Q: What does r²SCAN+U give for Ba3CaFe2O9 (space group P63/mmc, #194)?
A: The DOS effective mass m_d* of the conduction band is 10 m₀, the effective DOS N_c (T = 300 K) is 8.1e+20 cm^-3, the energy offset of the next same-spin conduction band is 0.00 eV, the hole effective mass is 2.8 m₀, the hole density-of-states effective mass is 2.6 m₀ and the VB effective density of states at room temperature is 1e+20 cm^-3.

Task: estimate the r²SCAN+U result for Mn5Ti(PO4)6 (space group P1).
Answer: DOS effective mass m_d* of the conduction band 1.4 m₀, effective DOS N_c (T = 300 K) 4.3e+19 cm^-3, energy offset of the next same-spin conduction band 0.20 eV, E_CBM(opposite spin) − E_CBM 0.78 eV, hole effective mass 3.3 m₀ and hole density-of-states effective mass 2.3 m₀